Relaxed structures from a DFT study of an O vacancy near the interface of SiO2 on the polar faces of Al0.25Ga0.75N

They can include metastable forms and reference structures, such as a clean host or a free molecule. Learned potentials proposed many of the starting structures, and made any amorphous part.

A periodic cell (Al40Ga118H12N150O145Si66, charge +2), relaxed in HSE06:
531
Lattice="11.0371 11.4701 0 -11.9201 11.4701 0 0.8757 -0.6175 24.9292" pbc="T T T"
N -3.011 7.162 0.547
N 2.296 8.826 0.459
N -3.424 18.658 0.498
N 1.852 20.309 0.461
N -6.865 11.064 0.615
N 4.62 11.068 0.589
N -2.084 4.154 0.712
N 3.294 5.717 0.72
N 0.151 6.439 0.724
N -6.077 7.937 0.717
N 5.425 7.941 0.683
N -2.516 15.622 0.684
N -5.679 16.364 0.736
N 2.846 17.181 0.737
N -0.283 17.911 0.721
N 5.784 16.359 0.774
N -1.109 1.137 0.949
N 1.031 3.394 0.865
N -0.738 9.552 0.864
N -3.704 10.324 0.894
N 7.783 10.338 0.865
N -10.039 11.888 0.888
N 1.433 11.882 0.894
N -1.553 12.594 0.942
N -4.697 13.371 0.874
N 6.779 13.381 0.889
N 0.591 14.857 0.86
N -1.161 21.041 0.854
N -7.783 14.165 0.961
N 3.688 14.16 0.967
Ga -7.398 9.302 1.237
Ga 4.092 9.303 1.203
Ga -3.888 16.876 1.231
Ga -1.618 19.188 1.231
Ga -3.463 5.392 1.284
Ga 1.916 7.027 1.265
Ga -1.197 7.704 1.25
Ga -4.276 8.513 1.337
Ga 7.219 8.523 1.299
Al -10.422 10.066 1.288
Al 1.042 10.059 1.276
Ga -8.176 12.321 1.325
Ga 3.298 12.315 1.315
Ga -0.765 16.163 1.339
Ga 1.478 18.503 1.272
Ga -2.469 2.391 1.425
Ga 2.789 3.974 1.42
Ga -0.331 4.695 1.351
Al 5.023 6.176 1.358
Al 9.492 10.86 1.442
Ga -5.136 11.558 1.368
Ga 6.342 11.562 1.351
Ga -2.908 13.859 1.405
Ga 2.343 15.438 1.435
Al 4.568 17.642 1.394
Al 0.591 1.657 1.47
Al -1.995 10.851 1.458
Al 0.144 13.122 1.467
Ga -6.007 14.643 1.489
Ga 5.458 14.639 1.521
N -1.205 7.719 3.229
N -7.367 9.229 3.24
N 4.115 9.233 3.214
N 1.102 9.982 3.198
N -3.869 16.918 3.224
N -1.625 19.197 3.214
N 0.671 21.456 3.213
N 0.633 1.648 3.337
N -0.306 4.693 3.299
N -3.442 5.444 3.27
N 5.017 6.222 3.265
N 1.975 7.016 3.251
N -4.318 8.482 3.284
N 7.175 8.492 3.254
N -2.029 10.792 3.33
N 9.462 10.8 3.32
N -5.143 11.557 3.317
N 6.341 11.568 3.31
N -8.187 12.326 3.296
N 3.288 12.327 3.294
N 0.189 13.114 3.33
N -0.738 16.158 3.287
N 4.569 17.687 3.297
N 1.541 18.484 3.264
N 2.814 3.999 3.359
N -2.937 13.872 3.351
N 8.541 13.877 3.374
N -6 14.673 3.404
N 5.472 14.675 3.435
N 2.372 15.466 3.372
Al 5.435 7.994 3.834
Ga 1.036 3.445 3.941
Ga -2.08 4.214 3.936
Al 3.267 5.756 3.88
Ga 0.169 6.487 3.87
Ga -2.963 7.22 3.906
Al -6.052 7.987 3.877
Al 2.388 8.765 3.859
Ga -0.689 9.498 3.865
Ga -3.814 10.272 3.922
Ga 7.675 10.287 3.894
Ga -6.899 11.021 3.923
Ga 4.581 11.028 3.904
Ga -9.96 11.801 3.873
Ga 1.511 11.794 3.869
Ga -1.588 12.591 3.931
Ga 9.893 12.598 3.935
Ga -7.787 14.126 3.927
Ga 0.597 14.902 3.948
Ga -2.514 15.675 3.909
Al -5.583 16.443 3.885
Al 5.882 16.446 3.936
Al 2.827 17.217 3.915
Ga -0.261 17.947 3.863
Ga -3.387 18.689 3.857
Al 1.951 20.227 3.887
Ga -1.123 20.975 3.86
Ga -4.699 13.34 3.958
Ga 6.776 13.349 3.975
Ga 3.683 14.124 3.951
N 3.243 5.768 5.787
N 0.2 6.462 5.847
N -6.051 8.022 5.791
N 5.443 8.031 5.755
N 2.417 8.751 5.783
N -0.689 9.51 5.815
N -9.964 11.817 5.825
N 1.509 11.806 5.819
N -5.565 16.433 5.784
N 5.898 16.442 5.836
N 2.808 17.221 5.823
N -0.228 17.913 5.845
N -3.358 18.708 5.81
N 1.978 20.208 5.821
N -1.123 20.99 5.824
N 1.008 3.456 5.88
N -2.02 4.22 5.889
N -2.944 7.241 5.863
N -3.843 10.303 5.882
N 7.657 10.329 5.865
N -6.869 11.009 5.893
N 4.622 11.023 5.878
N -1.582 12.577 5.869
N 9.899 12.589 5.886
N -4.708 13.301 5.896
N 6.773 13.319 5.923
N -7.789 14.118 5.871
N 3.688 14.119 5.898
N 0.574 14.904 5.883
N -2.452 15.674 5.859
Ga 2.805 3.964 6.407
Al -0.28 4.717 6.448
Ga 5.033 6.232 6.415
Al 1.939 7.007 6.388
Ga 7.229 8.512 6.405
Al -7.317 9.253 6.449
Al 4.15 9.265 6.389
Ga -2.033 10.776 6.445
Ga 9.46 10.79 6.446
Ga -2.918 13.859 6.443
Ga -6.002 14.644 6.446
Al -0.712 16.157 6.442
Al 1.507 18.448 6.42
Ga -1.581 19.202 6.423
Ga 0.647 21.51 6.442
Ga 0.646 1.634 6.457
Ga -3.385 5.464 6.528
Ga -1.164 7.747 6.461
Ga -4.291 8.504 6.498
Ga 1.068 10.032 6.452
Al -5.139 11.551 6.477
Al 6.348 11.565 6.461
Ga -8.203 12.314 6.471
Ga 3.259 12.312 6.465
Ga 0.193 13.083 6.475
Ga 8.564 13.881 6.455
Ga 5.465 14.66 6.487
Ga 2.352 15.425 6.457
Ga -3.806 16.927 6.464
Ga 4.584 17.717 6.505
N 2.851 3.937 8.344
N -0.275 4.703 8.34
N 1.951 7.005 8.297
N 4.208 9.243 8.294
N -0.704 16.125 8.332
N 1.519 18.428 8.332
N 0.688 1.605 8.417
N 5.097 6.215 8.418
N -1.19 7.771 8.411
N 7.231 8.489 8.365
N -7.273 9.23 8.365
N -10.368 10.109 8.422
N 1.084 10.086 8.419
N -2.024 10.76 8.381
N 9.48 10.782 8.434
N -5.145 11.569 8.378
N 6.365 11.583 8.387
N 3.239 12.346 8.432
N -8.233 12.364 8.438
N 0.234 13.032 8.426
N -2.921 13.845 8.366
N 8.572 13.868 8.394
N -6.027 14.676 8.405
N 2.392 15.379 8.398
N -3.838 16.906 8.421
N -1.59 19.226 8.375
N -3.423 5.431 8.493
N -6.395 6.238 8.506
N -4.328 8.471 8.466
N 5.447 14.689 8.459
Ga 3.268 5.716 8.918
Ga 0.154 6.504 8.94
Al 5.504 8.005 8.903
Ga 2.418 8.795 8.931
Ga 7.684 10.265 8.94
Ga 4.575 11.045 8.943
Al 3.69 14.133 8.94
Al -7.778 14.156 8.91
Ga -0.284 17.911 8.93
Ga 1.979 20.228 8.904
Ga -1.112 1.149 8.951
Ga 1.078 3.444 8.973
Ga -2.027 4.182 9.035
Ga -3.801 10.272 8.99
Ga -6.903 11.041 9.016
Ga -1.59 12.558 8.964
Ga -4.688 13.364 8.998
Ga 6.801 13.403 8.992
Ga 0.615 14.842 9.038
Ga -2.468 15.618 8.992
Al -5.541 16.383 9.02
Ga 2.863 17.141 9.028
Ga -3.347 18.689 9.04
Ga -1.073 20.973 9.011
Ga -2.95 7.237 9.106
Ga -0.685 9.536 9.086
Al 1.525 11.812 9.075
Al -9.941 11.859 9.051
Al 5.895 16.419 9.146
Al -6.036 8.001 9.153
N 5.52 8.022 10.78
N -7.815 14.216 10.754
N 3.67 14.158 10.78
N 1.951 20.158 10.844
N -1.099 1.155 10.902
N 1.071 3.426 10.899
N 3.237 5.788 10.935
N 0.222 6.557 10.874
N 2.482 8.765 10.876
N -3.78 10.277 10.909
N -1.606 12.574 10.866
N -2.46 15.562 10.905
N -0.247 17.941 10.863
N -1.99 4.089 10.97
N 7.726 10.287 10.979
N -6.957 11.029 11.008
N 4.61 11.021 10.951
N 1.57 11.813 11.04
N -4.66 13.379 10.955
N 6.859 13.37 10.999
N 0.573 14.761 10.99
N -5.555 16.376 11.029
N 2.787 17.174 11.014
N -3.304 18.692 10.981
N -1.032 21.027 11.034
N -2.942 7.216 11.051
N -6.125 8.063 11.149
N -0.656 9.562 11.064
N -9.942 11.9 11.058
N 5.889 16.374 11.126
Ga 5.049 6.249 11.219
Al 1.938 7.06 11.219
Ga 9.523 10.831 11.231
Al 1.473 18.416 11.155
Ga 6.374 11.579 11.303
Al 0.618 1.713 11.527
Ga -0.212 4.747 11.484
Al 4.21 9.225 11.462
Ga -10.247 10.047 11.537
Ga -2.039 10.819 11.533
Ga -5.117 11.568 11.484
Ga 3.366 12.423 11.487
Ga -8.099 12.492 11.503
Al -2.883 13.824 11.528
Ga -0.699 16.12 11.526
Ga 2.81 3.955 11.61
Ga 7.271 8.453 11.583
Al 0.121 12.984 11.566
Al 8.614 13.819 11.586
Ga -6.084 14.532 11.556
Ga 5.377 14.533 11.582
Ga 2.327 15.34 11.644
Ga -3.703 16.867 11.628
Ga -3.303 5.396 11.663
Ga -1.146 7.763 11.746
Ga -4.254 8.532 11.682
Al -7.507 9.329 11.672
Ga 1.149 10 11.729
Ga -1.534 19.177 11.721
Ga 4.536 17.678 11.823
O 4.686 13.313 13.005
H 2.882 4.002 13.14
O 4.488 9.023 13.118
O -8.758 9.682 13.131
O -6.907 13.543 13.052
O 0.318 1.92 13.22
O -0.09 5.232 13.243
O -0.24 12.418 13.174
O -2.638 13.595 13.221
H 2.438 15.219 13.164
H -1.426 19.356 13.247
H -1.116 7.766 13.283
O -5.057 11.391 13.255
O 8.726 13.395 13.306
O -0.604 16.606 13.261
O -2.79 5.146 13.402
O 7.082 8.518 13.374
O 1.515 9.295 13.389
O -3.285 16.696 13.367
O -4.006 8.918 13.454
O -2.45 11.036 13.675
O 4.477 17.521 13.653
Si -1.665 12.534 13.931
Si -4.035 10.423 14.008
Si -0.967 2.116 14.133
Si 5.663 8.559 14.121
Si -1.391 5.232 14.154
Si -1.903 16.656 14.2
O 5.25 7.033 14.59
Si 4.708 13.606 14.63
Si -8.513 9.225 14.732
Si -6.816 13.796 14.675
O 2.73 19.101 14.732
Si 2.247 9.354 14.819
O 5.844 14.781 14.793
O -1.135 3.694 14.92
O 3.258 10.632 14.881
O -5.678 14.946 14.89
O -7.124 9.961 15.037
Si 3.615 17.758 14.998
O 3.241 14.04 15.151
O -8.28 14.295 15.189
O -1.818 15.41 15.216
O 2.524 16.567 15.223
O -1.899 17.951 15.202
O 2.991 7.985 15.32
O 5.669 9.637 15.34
O 3.205 5.408 15.392
O -1.431 6.298 15.365
O 5.197 12.272 15.402
O -4.601 10.533 15.528
O -6.459 12.478 15.512
O -1.374 12.871 15.478
O -0.569 1.561 15.622
Si 4.024 6.795 15.645
O 0.652 14.616 15.69
O -9.687 9.561 15.799
Si 4.607 10.797 15.756
Si 2.195 15.097 15.826
O -3.867 5.536 15.865
Si -6.147 10.937 15.878
O -4.28 17.067 15.916
O 1.214 3.605 16.002
Si 2.821 3.95 15.998
O 1.202 9.59 15.995
Si -0.923 14.352 16.012
Si 6.561 15.495 16.064
Si -4.942 15.602 16.188
Si -0.252 3.044 16.259
Si -3.058 18.084 16.304
O -6.541 6.465 16.387
Si -2.679 6.549 16.376
O 8.513 8.2 16.443
O -3.041 8.122 16.598
O -1.126 21.089 16.559
O 7.71 14.521 16.651
O -3.932 14.514 16.829
O -1.022 9.784 16.977
O 4.705 6.796 17.128
Si 0.393 20.867 17.124
Si 9.328 9.359 17.23
O 5.415 15.64 17.189
O 4.255 10.638 17.311
O -6.113 15.882 17.267
Si 0.51 9.45 17.406
O -6.541 10.679 17.411
O 8.387 10.675 17.407
O 2.474 15.146 17.397
O 3.176 3.915 17.541
Si -2.442 9.311 17.553
O -1.392 14.442 17.568
O -0.965 3.239 17.672
Si 5.014 17.122 17.723
O -2.192 6.037 17.827
O -3.436 10.551 17.844
O -2.567 17.612 17.773
O 0.536 19.422 17.884
Si -2.55 2.946 18.076
Si 5.477 5.745 18.125
O 0.698 7.97 18.096
Si -2.933 14.369 18.11
O -10.256 10.555 18.211
O 1.123 10.564 18.423
O -4.712 6.187 18.565
Si 7.783 11.432 18.734
O 8.316 12.959 18.696
O -2.216 20.375 18.74
O 6.887 6.211 18.788
Si 4.619 11.055 18.828
O 6.193 11.392 18.818
Si 2.511 16.001 18.75
O 3.818 16.962 18.774
Si -6.738 11.145 18.943
O -3.129 12.965 18.866
O 1.228 16.986 18.854
Si 3.034 4.592 18.991
O 1.765 5.598 18.97
Si -3.222 5.672 19.025
O -2.026 8.815 19.041
O -7.709 12.448 19.018
Si -3.493 17.171 19.026
O -3.114 4.046 19.123
Si -3.735 11.502 19.139
O -3.335 15.561 19.143
O 3.812 12.417 19.174
Si 0.889 18.528 19.216
O 4.418 5.387 19.293
Si 1.21 7.074 19.36
O -5.295 11.633 19.44
O 4.246 9.801 19.801
O -7.29 9.872 19.792
Si -10.477 10.972 19.782
O 2.635 14.873 19.881
O 2.219 19.161 19.882
O 2.904 3.324 19.956
O 2.462 7.829 20.037
Si 0.987 11.071 19.958
Si 9.703 9.823 20.078
O 8.349 10.695 20.064
O 10.907 10.891 20.102
O 1.954 0.976 20.177
O 1.446 12.602 20.193
Si -8.56 13.26 20.151
Si 2.916 13.317 20.194
Si -1.809 9.787 20.337
O -0.331 18.464 20.299
O -2.697 6.353 20.381
O -0.028 6.809 20.387
O -3.071 10.78 20.433
O -0.545 10.788 20.36
O -2.942 17.859 20.358
Si -8.372 9.034 20.665
Si 3.116 9.121 20.749
O -9.71 9.943 20.756
O 1.94 10.213 20.936
Si -1.434 7.05 21.134
Si -1.731 18.629 21.082
O -2.069 20.205 21.244
O -1.635 8.63 21.429
O -7.611 13.324 21.454
O 3.784 13.388 21.555
O -6.187 11.199 22.14
O 5.343 11.266 22.071
O -7.919 8.616 22.171
O 3.585 8.663 22.241
O -1.454 6.413 22.644
Si -6.701 12.639 22.586
Si 4.753 12.653 22.599
O -1.774 18.014 22.612
O 5.354 4.212 23.222
O -5.388 8.636 23.183
O 6.116 8.658 23.164
O 4.907 15.712 23.226
O -0.01 4.268 23.31
O 1.537 7.302 23.275
O -5.495 13.427 23.332
O -0.452 15.76 23.282
O 1.09 18.795 23.289
O -1.291 1.916 23.41
O -2.717 4.096 23.426
O 2.757 4.714 23.351
O -4.13 6.24 23.447
O 7.409 6.275 23.394
O -1.714 13.381 23.391
O 5.936 13.44 23.385
O -3.137 15.576 23.385
O 2.301 16.175 23.366
O 1.539 0.874 23.533
Ga 6.012 10.403 23.502
O 1.095 12.325 23.527
Si 2.259 19.843 23.546
O 4.681 6.624 23.55
Si 2.682 8.365 23.574
O 8.695 8.351 23.602
O 10.333 10.348 23.646
Ga -5.48 10.374 23.557
O -3.734 10.889 23.619
O 7.758 10.924 23.589
O 4.188 18.107 23.581
Ga 1.184 5.559 23.696
O -2.816 8.304 23.674
O 1.984 9.842 23.741
O -9.415 9.88 23.682
O -1.169 10.323 23.654
Ga -4.902 15.191 23.703
Ga 6.552 15.203 23.745
Ga 0.739 17.046 23.69
Si -2.961 18.242 23.693
Si -1.284 3.459 23.823
Si 4.208 5.089 23.846
Si -2.579 6.719 23.756
Si 6.154 7.253 23.832
O 3.679 12.087 23.754
O -7.817 12.193 23.751
Si -1.71 14.928 23.794
Ga -0.205 0.594 23.893
Si -5.366 7.243 23.872
Ga -0.654 12.04 23.888
Si 3.748 16.559 23.864
Si 8.857 9.874 24.025
Si -2.636 9.839 24.057
Si -9.197 11.431 24.06
Si 2.263 11.398 24.067
H 1.927 2.753 24.77
H 0.077 9.033 24.774
H -3.852 12.712 24.78
H 7.626 12.74 24.794
H 1.498 14.22 24.766
H -0.339 20.522 24.764
H -6.825 13.575 24.876
H 4.677 13.579 24.884
